Computed values

With r2SCAN and r2SCAN+rVV10, we obtain for Ag2MgSiSe4 in I-42m, No. 121 an ordinary refractive index of 2.454 and a refractive index for light polarized along the c axis of 2.595.
With DFT (r2SCAN), we obtain for tin monoxide in Pmn2_1, No. 31 a n (E ∥ a) of 2.728, a refractive index for polarisation parallel to the b-axis of 2.434 and a refractive index for light polarized along the c axis of 2.371. When SnO (P4/nmm) is measured, the refractive index is 2.78 (at 589 nm).
With DFT (r2SCAN), we obtain for Sr2MgAsP in Cmc2_1, No. 36 a n (E ∥ a) of 2.682, a refractive index for polarisation parallel to the b-axis of 2.639 and a refractive index for light polarized along the c axis of 2.703.
With DFT (r2SCAN), we obtain for K(NH3)2NH2 in C222_1, No. 20 a n (E ∥ a) of 1.549, a refractive index for polarisation parallel to the b-axis of 1.652 and a refractive index for light polarized along the c axis of 1.531.
Calculations on La3SbS6 in Cmc2_1, No. 36 with r2SCAN and r2SCAN+rVV10 yield a n (E ∥ a) of 2.489, a refractive index for polarisation parallel to the b-axis of 2.648 and a refractive index for light polarized along the c axis of 2.783.
Calculations on Mg2HgZnS4 in I-42m, No. 121 with DFT (r2SCAN) yield an ordinary refractive index of 2.280 and a refractive index for light polarized along the c axis of 2.202.
Calculations on MgBeSn2As4 in I-4, No. 82 with DFT (r2SCAN) yield an ordinary refractive index of 3.312 and a refractive index for light polarized along the c axis of 3.306.
Calculations on Ta4Ir5Sb5 in I-4, No. 82 with DFT (r2SCAN) yield an ordinary refractive index of 4.002 and a refractive index for light polarized along the c axis of 4.027.
With DFT (r2SCAN), we obtain for KPrSiS4 in P2_1, No. 4 a refractive index with the optical electric field at polar angle 3° from the z-axis and azimuthal angle 0° from the x-axis of 1.943, a refractive index for polarisation parallel to the b-axis of 2.147 and a refractive index with the optical electric field at polar angle 87° from the z-axis and azimuthal angle 180° from the x-axis of 2.199.
With DFT (r2SCAN), we obtain for 4H-SnS2 in P63mc an ordinary refractive index of 2.726 and a refractive index for light polarized along the c axis of 2.257. In experiments on SnS2 (P-3m1), the refractive index is 2.85 (in the basal plane) and the refractive index is 2.16 (along c).
With DFT (r2SCAN), we obtain for Bi2MgHfO6 in R3, No. 146 an ordinary refractive index of 2.291 and a refractive index for light polarized along the c axis of 2.235.
With DFT (r2SCAN), we obtain for calcium gallate in Pna2_1, No. 33 a n (E ∥ a) of 1.824, a refractive index for polarisation parallel to the b-axis of 1.787 and a refractive index for light polarized along the c axis of 1.830. In experiments on CaGa2O4 (phase not stated), the refractive index is 1.778 (at 589 nm, greatest principal value) and the refractive index is 1.751 (at 589 nm, least principal value).